Calculations on the Tc_{Al} defect in alpha-Al₂O₃ (charge +2, spin 1, about C1 symmetry, nucleus: O with 1 Tc at 1.87 Å and 3 Al at 1.91 to 2.11 Å, 1.87 Å from the atom with the most spin) with PBEsol on HSE06 geometries yield a ¹⁷O isotropic hyperfine coupling constant of 0.34 MHz, an anisotropic part b of the ¹⁷O hyperfine interaction (A∥ = a_iso + 2b) of -7.16 MHz and an integrated spin magnetization in the atom's Voronoi volume of 0.099 electrons. With ωB97M-V//ωB97X-D3(BJ), we obtain for the gas-phase dissociation NiMe2(tmeda)⁺ → NiMe2 + tmeda⁺ (tmeda: tetramethylethylenediamine) (remark: not checked against measurements; a ground state's spin is unsure) an energy of dissociation at 0 K of 3.18 eV. With PBEsol on HSE06 geometries, we obtain for the Ga_{As}–Hᵢ complex in GaAs (charge 0, spin 1/2, about Cs symmetry, nucleus: As with 4 Ga at 2.44 to 2.47 Å, 3.95 Å from the atom with the most spin, mean of 2 alike) (remark: the isotropic part lacks core polarization; in a test radical the isotropic part was over 25% off the all-electron value) an A_iso(⁷⁵As) of 23.9 MHz and a ⁷⁵As anisotropic HFCC (A∥ − A_iso)/2 of 13.5 MHz. Calculations on the P_{N}–Vac_{Ga} complex in GaN (charge state -3) with r2SCAN (remark: such values missed their lab check) yield a ΔE_B(N 1s) relative to the perfect crystal (initial state, mean of 2 atoms 2.5 Å from the defect centre) of -2.56 eV and an initial-state shift in N 1s core-electron binding energy (ΔCEBE) from its perfect-crystal value, for a single atom 2.6 Å from the defect center of -2.54 eV. Calculations on an In atom (bonded to 5 O; to 6 O without the defect; 2.37 Å from the defect) at an O vacancy holding one H (charge +1; as H on metal; the missing O was bonded to 2 In and 2 Zn; nearest metals Zn at 1.9 Å, Zn at 2.2 Å, In at 2.4 Å, In at 2.4 Å and Zn at 3.1 Å) in indium zinc oxide (amorphous, 1 In per 3 Zn) with HSE06 on r2SCAN geometries (remark: such values missed their lab check, which had only other elements; a learned potential made the glass) yield a C_Q (e²qQ/h) of ¹¹⁵In of -327 MHz. Calculations on Ga_As near the Al₂O₃/cation-terminated In₀.₅Ga₀.₅As(001) interface (2.6 Å into the In0.5Ga0.5As from interface 1, the upper cation-terminated (001) face of In0.5Ga0.5As against Al2O3, at a site bonded to 2 Ga + 2 In, Fermi level at the VBM of In0.5Ga0.5As, against α-Ga and grey As) with r2SCAN (remark: one site in one model; not checked against measurements) yield a ΔH_f (q = -2) of 2.87 eV. With HSE06, we obtain for the Vac_{Ga}–Hᵢ complex in GaP (charge -1, spin 1/2, about Cs symmetry, nucleus: Ga with 4 P at 2.35 to 2.38 Å, 2.35 Å from the atom with the most spin, mean of 2 alike) (remark: the isotropic part lacks core polarization) a principal value of A(⁶⁹Ga) closest to zero of -35.7 MHz, an intermediate-magnitude principal value of the ⁶⁹Ga hyperfine tensor of -44.3 MHz and a largest-magnitude principal value of the ⁶⁹Ga hyperfine tensor of -47.7 MHz. With G0W0@ωB97X-D3(BJ)//ωB97X-D3(BJ), we obtain for gaseous BPhCl2 (name: dichloro(phenyl)borane) a BE of occupied level 7 (levels counted from the highest, degeneracies grouped) of 13.4 eV, a BE of occupied level 8 (levels counted from the highest, degeneracies grouped) of 14.2 eV, a BE of occupied level 9 (levels counted from the highest, degeneracies grouped) of 14.8 eV, a BE of occupied level 10 (levels counted from the highest, degeneracies grouped) of 15.7 eV, a BE of occupied level 11 (levels counted from the highest, degeneracies grouped) of 16.8 eV and a BE of occupied level 12 (levels counted from the highest, degeneracies grouped) of 17.9 eV.